Calculated properties

Ca2YN2 in P-3m1, wavelength: 633, thickness: 10 | r²SCAN | CIELAB b*: -3 | chroma C*: 6 | solar absorptivity of a planar surface: 72 % | luminous transmittance in daylight (10 nm film): 66 % | width of the spectral range with hyperbolic behavior: 0.81 eV | polarization contrast in reflectance at 633 nm: 10 points